We ran HSE06-D3(BJ)//r2SCAN+rVV10 on the reaction O-H* + InMe3 → O-InMe2* + CH4 (first ligand exchange) on α-cristobalite SiO2(101) surface with a single-silanol density of 4.9 nm⁻² (1.63 nm² surface cell) (remark: r2SCAN+rVV10 missed its lab check on barriers) and found that its transition-state energy relative to the adsorbed state is 0.68 eV, its E_TS relative to separated reactants is -0.22 eV, its E_a,rev (from adsorbed products) is 1.76 eV and its overall reaction barrier, maximum energy rise from any state to a subsequent state, including product desorption is 0.68 eV.